Crystal & Symmetry & Method & Remark & Result \\
\hline
Sr$_4$Hf$_3$Si(BO$_3$)$_8$ & P$\bar{1}$ & r2SCAN+rVV10 & - & energy above the convex hull of competing phases 37 meV atom⁻¹ \\
Ga$_5$O$_6$N & C2/m & r2SCAN+rVV10 & - & energy above the convex hull of competing phases 38 meV atom⁻¹ \\
CsLa$_2$Ir$_2$Si$_7$ & Cmcm & r²SCAN & with spin-orbit coupling & energy above the convex hull of competing phases 71 meV atom⁻¹ \\
Cs3Na2Ti8O18 & C2/m & r²SCAN & - & energy above the convex hull of competing phases 29 meV atom⁻¹; Fermi-level density of states 0.13 per eV per atom \\
Sc$_3$Zr$_2$Bi$_3$ & P6$_3$/mcm & r2SCAN+rVV10 & with spin-orbit coupling & energy above the convex hull of competing phases 34 meV atom⁻¹ \\
HfV$_4$O$_{12}$ & R$\bar{3}$ & HSE06 & - & energy above the convex hull of competing phases 33 meV atom⁻¹ \\
ordered ZnIn$_{0.5}$Ga$_{0.5}$AsTe & Pm & r2SCAN+rVV10 & - & energy above the convex hull of competing phases 27 meV atom⁻¹ \\
TiNiRh2 & Cmcm & r²SCAN & - & energy above the convex hull of competing phases 30 meV atom⁻¹ \\